Calculated properties

According to r2SCAN on HSE06 geometries, the Be_Si–Mg_Si pair in 4H-silicon carbide (4H polytype, charge -1, spin 1/2, on the hexagonal site of Si and the hexagonal site of Si, about C1 symmetry, nucleus: C with 3 Si at 1.83 to 1.85 Å and 1 Mg at 2.12 Å, 3.38 Å from the atom with the most spin) (remark: may be spin-contaminated) has a local spin population from Voronoi analysis of 0.132 electrons. According to DD-PBE0 on HSE06 geometries, the W_Hf–Zr_Hf pair in monoclinic hafnium oxide (charge +1, spin 1/2, about C1 symmetry, nucleus: W with 7 O at 1.91 to 2.21 Å, part of the defect and with the most spin) has a local spin population from Voronoi analysis of 0.758 electrons.